At the r²SCAN+D3(BJ) level, P substituting for N (site 1 of 4) in InAl3N4 [P21] (1 in 16) (remark: doubtful: it includes the strain energy of another functional's geometry) shows a substitution energy of 2.97 eV. At the HSE12 level, the (11-20) facet of CGaMnMo [#164] (thickness t = 4.4 Å) shows a calculated band gap E_g of 0.00 eV. At the PBEsol level, the (110) facet of CoCs3H6 [#225] (thickness t = 9.3 Å) shows an ionization potential (IP) of 2.46 eV. At the PBEsol level, orthorhombic GeN2Zn [#33] shows a CBM effective mass of 0.18 mₑ. At the PBEsol level, ordered Zn0.5Cd0.5SnSb2 [#82] shows a polycrystalline shear wave velocity of 1.905 km s⁻¹ and a Θ_D (elastic) of 198.3 K. According to WC, AgSr8 [#139] has a near-Fermi-level density of states (DOS, window half-width ≈ 0.2 eV) of 0.901 states/eV per atom. At the HSE06 level, C substituting for N (site 4 of 6) in Hf3Ta2NbN6 [P3m1] (1 in 24) shows a substitution energy of 1.15 eV. At the HSE06 level, the (110) facet of AlMo [#227] (thickness t = 8.7 Å) shows a vacuum work function of 4.72 eV. At the optB88-vdW level, a neutral Ga vacancy (next to 1 N) in InGa2N2As [P3m1] (24-atom cell) shows a near-Fermi-level density of states (DOS, window half-width ≈ 0.4 eV) of 0.192 states/eV per atom. According to r²SCAN, Ca substituting for Sr in SrMg4Ge3 [P4/mmm] (1 in 4) has a substitution energy of 0.36 eV. According to LDA, neutral Ge on the Nb site in CGeNbZr [#164] (32-atom supercell, referenced to the pure elements) (remark: doubtful: it includes the strain energy of another functional's geometry) has a formation energy of 4.18 eV. At the MACE-MPA-0 (machine-learned potential) level, Au substituting for Pt (next to 11 Fe and 1 Mn) in Fe8MnPt3 [#10] (1/6 substitution) (remark: not the ground state) shows a substitution energy of 0.89 eV. According to PBEsol, the (11-20) facet of BGa4P4Sb [#160] (thickness t = 5.7 Å) has a near-Fermi-level density of states (DOS, window half-width ≈ 0.2 eV) of 0.129 states/eV per atom. At the r²SCAN0 level, ordered Mg0.375Cd0.25Zn0.375S [#6] shows a calculated largest eigenvalue gap in the neighborhood of the Fermi level of 3.986 eV and a calculated E_LUMO − E_HOMO of 3.986 eV. According to vdW-DF3-opt2, the (10-10) facet of InPt4Sc3 [#166] (thickness t = 6.6 Å) has a vacuum work function of 3.91 eV. According to HISS, the (101) surface of Cu2ZrF8 [I422] (9.4 Å film) has a highest spin magnetic moment among all atomic sites of 0.856 μB.